When gaseous Mo(NtBu)2(OH)2⁺ (doublet, cation of: bis(tert-butylimido)dihydroxomolybdenum) is calculated with ωB97X-D3(BJ), the Hirshfeld spin population on each hydroxo ligand is -0.01.